Calculated properties

compound  case  functional  remark  distance from Zr to its nearest bonded O neighbour [Å]  maximum Zr–O bond length [Å]  bond length between surface Zr and adsorbate N [Å]
clean (1̄11) face of ZrO₂ in the monoclinic phase  surface Zr atom (bonded to 6 O, and to N of the adsorbate; 0.8 Å below the adsorbate-free surface's top heavy atom) beside the adsorbed product of the step SiMe3(NMe2) → SiMe3* + NMe2*, areal coverage of 0.75 per square nanometer  r2SCAN+rVV10  the product may have lower forms  2.10  2.23  2.57